SrLaLiSSe2 (Cmcm) | PET-OMAD-S (machine-learned potential) | lowest q = 0 optical phonon frequency ν_opt (minus sign if imaginary) 47.21 1/cm